Calculated properties

r2SCAN predicts that tetragonal KInTe2 (space group I4/mcm) has a ΔH_f of -0.54 eV/atom. r2SCAN gives monoclinic InIrS (space group P21/c) a volumetric mass density of 10.16 g/cm³, a signed distance to the hull of all other phases (positive above) of 154 meV per atom and a cohesive energy per atom of 4.48 eV/atom. r2SCAN predicts that tetragonal WNiIr2 (space group P4/mmm) has a ΔH_f of -0.14 eV/atom. HSE06 gives rhombohedral Ho(OH)3 (space group R3) (remark: 4f levels left out) a theoretical E_g^dir of 5.81 eV. r2SCAN+rVV10 predicts that cubic HgSc2Se4 (space group Fd-3m) has a modulus of rigidity (G) of 19 GPa and a Young modulus of 53 GPa. HSE06 predicts that CsRbIn2F6 (space group I-4) has a theoretical bandgap of 4.08 eV. As measured, LiVO3 (monoclinic, C2/c) has a density of 3.0005 g/cm³. r2SCAN+rVV10 gives orthorhombic LiVO3 (space group Ama2) a volumetric mass density of 2.74 g/cm³ and a cohesive energy per atom of 5.51 eV/atom. r2SCAN gives cubic Eu2TiWO6 (space group Fm-3m) a volumetric mass density of 8.58 g/cm³, a signed distance to the hull of all other phases (positive above) of 83 meV per atom, a cohesive energy per atom of 6.42 eV/atom and an electronic DOS g(E_F) of 0.35 per eV per atom. r2SCAN predicts that cubic Cs3OI (space group Pm-3m) has a volumetric mass density of 4.45 g/cm³ and a cohesive energy per atom of 2.61 eV/atom. r2SCAN predicts that trigonal Hg2Pd3VSe6 (space group P-3m1) has a magnetic moment of 0.00 μ_B/atom. optB86b-vdW gives rhombohedral SnTe a magnetic moment of 0.00 μ_B/atom. r2SCAN gives YRh2H6 (space group C2/m) a modulus of rigidity (G) of 23 GPa and a Young modulus of 64 GPa. PBE predicts that hexagonal GdNbN2 (space group P63/mmc) has a highest magnetic moment on any atom of 6.76 μ_B, a μ_0M of 0.00 T, an absolute DOS spin polarization at E_F of 0.0 % and an E(lowest non-FM order) − E(FM) of -4 meV per magnetic atom. HSE06 predicts that tetragonal Ca3PbSe4 (space group P4/mmm) has a theoretical bandgap of 1.50 eV. r2SCAN+rVV10 predicts that rhombohedral Sr3CuZnP3 (space group R3) has a V/N of 23.7 Å³/atom. r2SCAN predicts that tetragonal Li5Fe4As4 (space group P4mm) has a highest magnetic moment on any atom of 3.11 μ_B, a μ_0M of 0.00 T and an E(lowest non-FM order) − E(FM) of -160.2 meV per magnetic atom. r2SCAN+U gives monoclinic Sr4FeO5 (space group P21/m) a theoretical bandgap of 2.19 eV. r2SCAN gives hexagonal TaCo3 (space group P63/mmc) a highest magnetic moment on any atom of 0.89 μ_B, a μ_0M of 0.46 T, an absolute DOS spin polarization at E_F of 92 % and an E(lowest non-FM order) − E(FM) of 38 meV per magnetic atom. r2SCAN predicts that ZnPt(CN)2 (space group I4/mmm) has a V/N of 14.9 Å³/atom. r2SCAN+rVV10 gives tetragonal Ti4MnBi2 (space group I4/mcm) a magnetic moment of 0.14 μ_B/atom. r2SCAN+rVV10 gives monoclinic NaBe(SO4)(OH) (space group P21/c) a volumetric mass density of 2.42 g/cm³, a signed distance to the hull of all other phases (positive above) of 24 meV per atom and a cohesive energy per atom of 4.69 eV/atom. r2SCAN predicts that cubic Mn2FeSe4 (space group Fd-3m) has a magnetic moment of 0.57 μ_B/atom. r2SCAN+rVV10 predicts that tetragonal Cs3Cd2F7 (space group P4/mmm) has a ΔH_f of -2.81 eV/atom. optB86b-vdW predicts that monoclinic Li2Au2P2S6 (space group C2/m) has a V/N of 20.8 Å³/atom.